DFT results

- monoclinic HfO₂, space group P21/c, doped with ytterbium (6.25% of cation sites) and containing 1.56% compensating oxygen vacancies, zero external stress, random alloy modelled by one Hf₃₀Yb₂O₆₃ SQS: r2SCAN+rVV10 (remark: not checked against measurements) mean optical dielectric constant 4.52
- tetragonal (P42/nmc) Hf0.5Zr0.5O2 with Ti on 6.25% of the cation sites, clamped to the polar phase's (111) plane at 0% biaxial strain, in its own lowest orientation, one quasi-random Hf15Zr15Ti2O64 cell: GGA-PBEsol (remark: not checked against measurements; the tetragonal cell is distorted, and is tetragonal only on average) mean optical dielectric constant 5.42